Computed values

Formula & Space group & Theory & Elastic modulus C$_{44}$ [GPa] & Poisson's ratio (Hill) & Longitudinal wave velocity of the polycrystalline aggregate [km s⁻¹] & Transverse elastic wave velocity in the polycrystal [km s⁻¹] & Θ$_D$ (elastic) [K] \\
\hline
N$_3$Ta$_2$V & P$\bar{6}$, No. 174 & PET-OMat-S (machine-learned potential) & 151.2 & 0.275 & 6.425 & 3.582 & 536.6 \\
O$_6$TaTiY & P$\bar{3}$1c, No. 163 & SevenNet-l3i5 (machine-learned potential) & 71.70 & 0.298 & 6.404 & 3.432 & 488.1 \\